DFT results

PBEsol predicts that trigonal HgCdSTe (space group P3m1) has a density of 6.638 g/cm³, a mean distance to the nearest neighbour of 2.600 Å, a lattice constant a of 4.368 Å, a lattice constant c of 7.157 Å and a mean distance from the Cd site to its first shell of neighbours of 2.509 Å.
SevenNet-l3i5 (machine-learned potential) predicts that orthorhombic NbZr3O8 (space group Pmm2) has a volume of 11.6 Å³ per atom.
LDA+U gives cubic perovskite KNiF3 (remark: not the ground state) a calculated band gap of 3.67 eV. Experimentally, it has a band gap of 6.2 eV (cubic perovskite, approximate value).
PBE predicts that GaAlAs2 (space group P-4m2) (on the lattice of GaAlP2) has a lowest optical phonon at the zone centre (negative if imaginary) of 61.93 cm⁻¹ and a mean electronic relative permittivity of 10.43.
PBE predicts that orthorhombic CdSnTe2 (space group Cmmm) (+4.5% shear strain between [010] and [001]) (remark: doubtful) has a density of states within about 0.4 eV of the Fermi level of 0.217 states/eV per atom.
WC predicts that cubic GaPt7 (space group Fm-3m) (remark: doubtful: it includes the strain energy of another functional's geometry) has an energy of formation of -0.23 eV per atom.
PET-OMat-S (machine-learned potential) predicts that rhombohedral ZrMoMn2Ru4 (space group R-3m) has an elastic constant C44 of 61.11 GPa.
PBEsol gives ScCu2GaO4 (space group C2/m) a density of 5.372 g/cm³, a mean distance to the nearest neighbour of 1.883 Å, a lattice constant a of 11.53 Å, a lattice constant b of 3.095 Å, a lattice constant c of 5.366 Å and a β of the conventional cell of 99.16 °.